DFT results

orthorhombic SnRb2O2(1 0 0) slab (space group #19), 8.8 Å film by PET-OMat-S (machine-learned potential) => surface energy 0.19 J/m^2
rhombohedral ScLuPCl(11-20) slab (space group #160), 5.7 Å film by DFT-PBEsol => surface energy 1.14 J/m^2
trigonal AlIn2Sb2As(11-20) slab (space group #156), 6.6 Å film by MACE-MPA-0 (machine-learned potential) => surface energy 0.43 J/m^2
wurtzite ZnO (space group P63mc), (10-10) surface, 14.2 Å film by MACE-MPA-0+D3(BJ) (machine-learned potential) => surface energy 1.21 J/m^2
trigonal TaSiC2(11-20) slab (space group #156), 8.0 Å film by DFT-PBEsol => surface energy 2.08 J/m^2
hexagonal GaHf(11-20) slab (space group #187), 9.4 Å film by DFT-PBEsol (remark: doubtful: it includes the strain energy of another functional's geometry) => surface energy 1.49 J/m^2
hexagonal Li2Ba2CS(11-20) slab (space group #187), 4.1 Å film by DFT-r2SCAN => surface energy 0.37 J/m^2
FeCoN (space group Pmn21), (100) surface, 5.6 Å film by DFT-PBE => surface energy 1.57 J/m^2
TiPdSi (space group F-43m), (110) surface, 10.3 Å film by WC (remark: doubtful: it includes the strain energy of another functional's geometry) => surface energy 2.31 J/m^2
Hf2ZrC3 (space group P-3m1), (10-10) surface, 8.5 Å film by DFT-PBEsol => surface energy 4.20 J/m^2
trigonal ordered In0.5Ga0.5As(11-20) slab (space group #156), 4.2 Å film by PET-OMat-S (machine-learned potential) => surface energy 0.35 J/m^2
monoclinic Fe5Mn(1 0 0) slab (space group #10), 9.6 Å film by MEAM (force field) => surface energy 2.32 J/m^2
hcp Ag(0001) slab, 11.8 Å film by SCC-DFTB (tight binding) => surface energy 1.08 J/m^2 [experiment: Ag (Fm-3m): mean surface energy 1.14 J/m²]
MnFe6 (space group C2/m), (001) surface, 11.3 Å film by SevenNet-l3i5 (machine-learned potential) => surface energy 2.66 J/m^2
monoclinic MnLi2O2F(0 1 0) slab (space group #9), 4.4 Å film by DFT-PBEsol => surface energy 1.25 J/m^2
cubic Rb2SiF6(1 1 0) slab (space group #225), 9.1 Å film by optB88-vdW (remark: doubtful: it includes the strain energy of another functional's geometry) => surface energy 0.36 J/m^2
orthorhombic CaSrSi(0 1 0) slab (space group #62), 7.3 Å film by DFT-PBE (remark: doubtful: it includes the strain energy of another functional's geometry) => surface energy 0.87 J/m^2
LaTaO4 (space group Cmc21), (010) surface, 15.0 Å film by DFT-PBE => surface energy 0.66 J/m^2
AlCu (space group R-3m), (11-20) surface, 6.9 Å film by PET-OMat-S (machine-learned potential) => surface energy 1.23 J/m^2
orthorhombic NaKTe(0 0 1) slab (space group #62), 4.7 Å film by PET-OMat-S (machine-learned potential) => surface energy 0.22 J/m^2
β-brass (ZnCu) (space group #221), (1 1 0) surface, 6.2 Å film by DFT-PBE (remark: doubtful: it includes the strain energy of another functional's geometry) => surface energy 1.06 J/m^2
trigonal InAlCO(11-20) slab (space group #156), 6.9 Å film by MACE-MPA-0 (machine-learned potential) => surface energy 0.39 J/m^2
orthorhombic Nb2TaCN2(0 0 1) slab (space group #71), 9.4 Å film by PET-OMat-S (machine-learned potential) => surface energy 1.41 J/m^2
hexagonal GaRu3(0001) slab (space group #194), 10.8 Å film by DFT-PBEsol => surface energy 1.92 J/m^2